Simulation summary

Ge dangling bond back-bonded to three Ge atoms near the GeO2/Ge(001) interface, 0.9 Å into the Ge from interface 1, total charge 0, reaction: Ge-H + NH3 → Ge-NH2 + H2 / RPBE (remark: one path at one site in one model; a route with other bond changes is lower; an end point may not be fully relaxed; not checked against measurements) / E_TS − [E(neutral passivated site) + E(NH3, gas)] 3.03 eV
a Ga dangling bond (backed by three N) near the interface of SiO2 on the polar faces of GaN, 0.7 Å into the GaN from interface 1, the Ga face, (0001), of GaN against SiO2, total charge 0, reaction: among the atoms of Ga-H + NH3, a step that breaks Ga-H and N-H and forms Ga-N and H-H / RPBE (remark: one path at one site in one model; a more direct path may be much lower; not checked against measurements) / E_TS − [E(neutral passivated site) + E(NH3, gas)] 0.85 eV